Computed values

Task: estimate the HSE06+D3 result for strontianite (SrCO3) (space group Pnma).
Answer: calculated least direct gap 6.52 eV, density 3.88 g/cm³ and energy above competing phases -452 meV/atom
In the lab, it shows a density of 3.72 g/cm³ (strontianite, specific gravity).

Task: estimate the r2SCAN+rVV10 result for O'-form phosphorus pentoxide.
Answer: density 2.98 g/cm³, energy above competing phases -256 meV/atom and cohesive energy 5.21 eV/atom
As measured, it has a density of 2.89 g/cm³ (O′ (orthorhombic)). As measured, P4O10 (amorphous) has a cohesive energy of 1626.8 kcal/mol (atomization enthalpy at 298 K, thermochemical enthalpies).

Q: What does DFT (r2SCAN) give for the Sc-Fe-Co compound ScFeCo2 (space group Fm-3m)?
A: The formation energy is -0.2 eV per atom.

Task: estimate the DFT (r2SCAN) result for aluminum tin oxide (AlSnO3) (space group P-31m).
Answer: bulk modulus 117 GPa

Task: estimate the Boltzmann equation in PET-MAD, on a structure that the potential relaxed and DFT didn't result for AgGaO2 (space group R-3m) (temperature: 300).
Answer: mean lattice thermal conductivity at 300 K by the Boltzmann equation in a learned potential 21.69 W/(m K), lattice thermal conductivity in its best direction at 300 K by the Boltzmann equation in a learned potential 26.00 W/(m K), lattice thermal conductivity in its worst direction at 300 K by the Boltzmann equation in a learned potential 19.54 W/(m K), ratio of the best direction's lattice thermal conductivity to the worst's at 300 K by the Boltzmann equation in a learned potential 1.33, mean lattice thermal conductivity with one isotope of each element at 300 K by the Boltzmann equation in a learned potential 21.97 W/(m K) and mean width of the phonons, as a share of their frequency, at 300 K by the Boltzmann equation in a learned potential 1.60 %

Task: estimate the phonons alone in r2SCAN, at 300 K result for B2 SrCd.
Answer: mean free path of electrons at 300 K in r2SCAN 7.5 nm

Q: What does hybrid DFT (HSE06) give for scandium zirconium oxide (Sc2ZrO5) (space group Cmc21)?
A: The lattice thermal conductivity along a at 300 K by the Boltzmann equation in HSE06 is 13.86 W/(m K), the lattice thermal conductivity along b at 300 K by the Boltzmann equation in HSE06 is 10.71 W/(m K), the lattice thermal conductivity along c at 300 K by the Boltzmann equation in HSE06 is 14.58 W/(m K), the free path beyond which half of the heat is carried at 300 K by the Boltzmann equation in HSE06 is 81.0 nm, the mean lattice thermal conductivity with one isotope of each element at 300 K by the Boltzmann equation in HSE06 is 13.12 W/(m K) and the share of the heat-carrying phonons' scattering that is by four-phonon collisions at 300 K by the Boltzmann equation in HSE06 is 5.8 %.

Q: What does Boltzmann equation in r2SCAN give for aluminum tungsten oxide (Al2WO6) (space group P42/mnm) (temperature: 300)?
A: The mean lattice thermal conductivity at 300 K by the Boltzmann equation in r2SCAN is 13.84 W/(m K), the lattice thermal conductivity in its worst direction at 300 K by the Boltzmann equation in r2SCAN is 12.35 W/(m K), the ratio of the best direction's lattice thermal conductivity to the worst's at 300 K by the Boltzmann equation in r2SCAN is 1.18, the mean width of the phonons, as a share of their frequency, in r2SCAN at 300 K is 1.5 % and the share of the lattice thermal conductivity that is tunnelling between modes at 300 K by the Boltzmann equation in r2SCAN is 4.24 %.

Task: estimate the r2SCAN+rVV10 result for the (01-18) face of Sm-type terbium.
Answer: work function 2.8 eV
As measured, Tb (P63/mmc) has a work function of 3 eV (photoemission).

Task: estimate the hybrid DFT (HSE06) result for ordered MgSe0.8S0.2 (space group Immm).
Answer: net magnetic moment 0.0 μB per atom

Task: estimate the r2SCAN+rVV10 result for the Ba-Rh-Sn compound Ba2Rh2Sn (space group C2/c).
Answer: net magnetic moment 0.0 μB per atom

Task: estimate the r2SCAN+rVV10 result for palladium indium selenide (Pd5InSe2) (space group I4/mmm).
Answer: shear modulus 30 GPa and Young's modulus 78 GPa